{"formula": "SnScSbS5", "sg": "C2/m", "xc": "r2SCAN+rVV10", "total magnetic moment per atom [μB/atom]": 0.00}
{"formula": "W3Ge2", "sg": "I4/mmm", "xc": "DFT-r2SCAN", "total magnetic moment per atom [μB/atom]": 0.00}